| formula | space group | system | theory | remark | calculated band gap [eV] |
|---|---|---|---|---|---|
| TaNiSi(100) slab | #62 | film thickness 12.3 Å | HSE06 | - | 0.00 |
| Ti4MoIr5(101) slab | #123 | film thickness 8.5 Å | PBEsol | - | 0.00 |
| Ag2CuZn3(010) slab | #65 | film thickness 6.3 Å | PBEsol | - | 0.00 |
| IrIn2(101) slab | #140 | film thickness 6.4 Å | HSE03+SOC | - | 0.00 |
| CoAu5 | - | (101) film, about 11 Å thick ({331} on the underlying cubic axes), with Ag for the outermost Au | HSE06 | - | 0.00 |
| Ti2NbAl5(100) slab | #139 | film thickness 9.8 Å | PBEsol | - | 0.00 |
| Ag8Sb(100) slab | #139 | film thickness 8.7 Å | LDA | - | 0.00 |
| RuPtNi2(110) slab | #123 | film thickness 5.6 Å | HSE06 | - | 0.00 |
| Y6C2N | #12 | - | LDA | - | 0.00 |
| Pt4Ni3Sn(100) slab | #139 | film thickness 5.8 Å | r²SCAN | - | 0.00 |
| Pd5Ag4Zn | P4/mmm | (110) surface, 6.0 Å film | HSE12 | - | 0.00 |
| SnSbTe3 | P21/m | sheet, 2 layers | r²SCAN+rVV10 | - | 0.00 |
| AgCu2 | - | slab model of the (11-20) surface, around 8 Å thick, {211} surface in the parent cubic setting, substitutional Pt on the outermost Ag sites | PBEsol | - | 0.00 |
| RbAuSeS2(100) slab | #15 | film thickness 12.1 Å | PBEsol | doubtful: the cells may differ in a second way, such as a distortion that only some of them made, so their differences needn't come from the stated change | 1.37 |
| PoGa2Se4 | I4/m | (100) surface, 11.3 Å film | HSE06 | - | 1.83 |
| PdAg5Sn2 | P3m1 | (11-20) surface, 7.7 Å film | PBEsol | - | 0.00 |